trigonal La3Pt9AlB2 (space group P-3m1), Lu replacing La (6-fold site), 1 in 6
functional: PBEsol
substitution energy: 0.19 eV

tetragonal TiAu2 (space group I4/mmm), Lu replacing Au, 1 in 18
functional: PBEsol
substitution energy: 1.45 eV

rhombohedral RbAcIn2Br6 (space group R3), Hg replacing In (site 1 of 2), 1 in 6
functional: HSE06
remark: doubtful: it includes the strain energy of another functional's geometry
substitution energy: 1.40 eV

monoclinic Bi2Sb2STe5 (space group Cm), Se replacing Te (site 5 of 5), 1 in 15
functional: HSE06+D3(BJ)
remark: doubtful: it includes the strain energy of another functional's geometry
substitution energy: -0.12 eV

hexagonal Sc3RhAl3Si2 (space group P-62m), Sn replacing Al, 1 in 9
functional: MACE-MPA-0 (machine-learned potential)
substitution energy: 0.90 eV

tetragonal SrPt2ZnIn (space group I-4m2), Cu replacing Zn, 1 in 5
functional: vdW-DF3-opt1
remark: doubtful: it includes the strain energy of another functional's geometry
substitution energy: 0.61 eV

TiAl3-type Pd3In, Ga replacing In, 1 in 8
functional: r2SCAN
substitution energy: 0.18 eV

hexagonal Sc3Ir2CoSn3 (space group P-62m), Ti replacing Sc, 1 in 9
functional: HSE06
substitution energy: 0.47 eV